Calculated properties

- Ag2 Ba3 Zn4 (space group No. 12): r²SCAN real part ε_1 of the complex permittivity for 633 nm light -11, imaginary part of the dielectric function at 633 nm 9.4
- Pt1 Sb1 Zn1 (space group No. 216): r²SCAN real part ε_1 of the complex permittivity for 633 nm light -2.0, imaginary part of the dielectric function at 633 nm 9.7
- Ca1 Hf1 Ir2 Zr1 (space group No. 119): r²SCAN real part ε_1 of the complex permittivity for 633 nm light 3.0, imaginary part of the dielectric function at 633 nm 13
- In1 La2 Pt2 (space group No. 65): r²SCAN real part ε_1 of the complex permittivity for 633 nm light -1.3, imaginary part of the dielectric function at 633 nm 14
- Y3AsSe2 (space group P-3m1): r²SCAN real part ε_1 of the complex permittivity for 633 nm light 0.05, imaginary part of the dielectric function at 633 nm 1.2
- Ag3 Al1 Ba4 (space group No. 25): r²SCAN real part ε_1 of the complex permittivity for 633 nm light -5.8, imaginary part of the dielectric function at 633 nm 8.4
- Cu5 Sc1 Sn2 (space group No. 123): r²SCAN real part ε_1 of the complex permittivity for 633 nm light -9.0, imaginary part of the dielectric function at 633 nm 23
- Al1 Pt3 Si4 Sr2 (space group No. 115): r²SCAN real part ε_1 of the complex permittivity for 633 nm light -6.5, imaginary part of the dielectric function at 633 nm 11